Calculated properties

2D NbOCl$_{2}$ (monolayer, NbOI$_{2}$ prototype), uniaxially strained by +4% along the halide-bridged axis, chain direction fixed, relaxation started from a polar structure
functional: GGA-PBEsol
remark: not checked against measurements
lattice constant along the metal-oxygen chain axis: 3.868 Å
lattice parameter along the halide-bridged direction: 6.916 Å
thickness between the outermost atomic planes: 3.82 Å
metal-metal distance alternation across the halogen bridges, long minus short: 0.900 Å
in-plane P_2D: 135 pC/m
metal-ion effective charge averaged over its polar off-centering: 10.1 e

monolayer TaOClBr of NbOI$_{2}$ type, Cl-top and Br-bottom, relaxed from a polar initial structure
functional: r²SCAN
remark: not checked against measurements; it has no polar well
lattice constant along the metal-oxygen chain axis: 3.841 Å
lattice parameter along the halide-bridged direction: 6.818 Å
thickness between the outermost atomic planes: 4.08 Å
metal-metal distance alternation across the halogen bridges, long minus short: 0.952 Å
electrostatic potential offset of the upper vacuum from the lower vacuum: -0.437 V